formula  space group  theory  result
CaAg6Al6  Immm  r²SCAN  shortest Ag–Al bond length 2.68 Å; Al–Al nearest-neighbor distance 2.69 Å; shortest Ca–Ag bond length 3.06 Å
CaNi2Sn  P63/mmc  r²SCAN  shortest Ni–Sn bond length 2.52 Å; shortest Ca–Ni bond length 2.80 Å
La3CoBi  Pm-3m  r2SCAN+rVV10  shortest La–Co bond length 2.64 Å; shortest La–Bi bond length 3.73 Å
Ni3Rh2  R-3m  r²SCAN  Ni–Ni nearest-neighbor distance 2.46 Å; shortest Ni–Rh bond length 2.58 Å
Ti5Ni3  I4/mcm  r²SCAN  Ni–Ni nearest-neighbor distance 2.41 Å; Ti–Ti nearest-neighbor distance 2.41 Å; shortest Ti–Ni bond length 2.48 Å
NiRu2Ir2  C2/c, no. 15  r²SCAN  Ir–Ir nearest-neighbor distance 2.62 Å; Ru–Ru nearest-neighbor distance 2.62 Å; shortest Ni–Ir bond length 2.63 Å
Zr6CuBi2  P-62m  r²SCAN  shortest Zr–Cu bond length 2.66 Å; shortest Zr–Bi bond length 3.06 Å
La2Mn2Si2C  C2/m, no. 12  r²SCAN  shortest Mn–C bond length 1.87 Å; shortest Mn–Si bond length 2.44 Å; shortest La–C bond length 2.76 Å
InVSe2  P-6m2  r²SCAN  shortest V–Se bond length 2.49 Å; shortest In–Se bond length 3.03 Å
Ca3ScPt4  P4/mmm, no. 123  r²SCAN  shortest Sc–Pt bond length 2.81 Å; shortest Ca–Pt bond length 2.96 Å
Nb4Rh3Pt2  C2/m, no. 12  r²SCAN  shortest Nb–Rh bond length 2.72 Å; shortest Nb–Pt bond length 2.75 Å; Nb–Nb nearest-neighbor distance 2.76 Å
Li3AgH4  Pmn21  r²SCAN  shortest Ag–H bond length 1.83 Å; shortest Li–H bond length 1.85 Å
Pt4Cu5Ag  Pmmm  r²SCAN  shortest Pt–Cu bond length 2.61 Å; shortest Cu–Ag bond length 2.71 Å
VCr2B6  P6/mmm, no. 191  r²SCAN  B–B nearest-neighbor distance 1.71 Å; shortest Cr–B bond length 2.30 Å; shortest V–B bond length 2.30 Å
NaBeInCl4  P21/m  r2SCAN+rVV10  shortest Be–Cl bond length 2.02 Å; shortest Na–Cl bond length 2.75 Å; shortest In–Cl bond length 3.06 Å
Fe5IrPt2  I4/mmm, no. 139  r²SCAN  Fe–Fe nearest-neighbor distance 2.61 Å; shortest Fe–Ir bond length 2.61 Å; shortest Fe–Pt bond length 2.61 Å
CsCoPuCl6  C2  r2SCAN+U  shortest Co–Cl bond length 2.47 Å; shortest Pu–Cl bond length 2.72 Å; shortest Cs–Cl bond length 3.49 Å
TlGdW2O8  P-3m1  r²SCAN  shortest W–O bond length 1.74 Å; shortest Gd–O bond length 2.28 Å; shortest Tl–O bond length 2.98 Å
Ca2Pd5Zn2In  P4/mbm  r²SCAN  shortest Pd–Zn bond length 2.51 Å; shortest Ca–Zn bond length 2.80 Å; shortest Pd–In bond length 2.82 Å
K3PaZr2Te6  C2/m, no. 12  r2SCAN+rVV10  shortest Zr–Te bond length 2.91 Å; shortest Pa–Te bond length 3.06 Å; shortest K–Te bond length 3.40 Å
Mn2WSi  P4/mmm  r²SCAN  shortest Mn–Si bond length 2.49 Å; shortest Mn–W bond length 2.49 Å
PbY3O6  R-3  r²SCAN  shortest Pb–O bond length 2.18 Å; shortest Y–O bond length 2.20 Å
ScPd3In2  P-3m1, no. 164  r²SCAN  shortest Pd–In bond length 2.78 Å; shortest Sc–Pd bond length 2.82 Å
Pt2Zn11  I-43m, no. 217  r²SCAN  Zn–Zn nearest-neighbor distance 2.57 Å; shortest Pt–Zn bond length 2.61 Å
SrCu3Pd4O12  Im-3  r2SCAN+U  shortest Cu–O bond length 1.93 Å; shortest Pd–O bond length 2.01 Å; shortest Sr–O bond length 2.66 Å
Cs2Cu2ZrS4  C222, no. 21  r2SCAN+rVV10  shortest Cu–S bond length 2.39 Å; shortest Zr–S bond length 2.40 Å; shortest Cs–S bond length 3.55 Å
BaMgCrF7  P21/c  r2SCAN+U  shortest Cr–F bond length 1.87 Å; shortest Mg–F bond length 1.89 Å; shortest Ba–F bond length 2.59 Å
Cs3NaAu2As2  Pm  r2SCAN+rVV10  shortest Au–As bond length 2.48 Å; shortest Na–Au bond length 3.18 Å; shortest Cs–As bond length 3.50 Å; shortest Cs–Na bond length 3.61 Å
Ni9Ga2Al  P4/mmm, no. 123  r²SCAN  shortest Ni–Al bond length 2.49 Å; Ni–Ni nearest-neighbor distance 2.49 Å; shortest Ni–Ga bond length 2.50 Å
ordered Ba0.5Sr0.5Ag2  Immm, no. 71  r²SCAN  Ag–Ag nearest-neighbor distance 2.77 Å; shortest Sr–Ag bond length 3.45 Å; shortest Ba–Ag bond length 3.47 Å
CoRhSe4  P2/m, no. 10  r2SCAN+rVV10  shortest Co–Se bond length 2.37 Å; shortest Rh–Se bond length 2.47 Å
TiCr2Mn3  P4/mmm  r²SCAN  shortest Cr–Mn bond length 2.62 Å; shortest Ti–Mn bond length 2.69 Å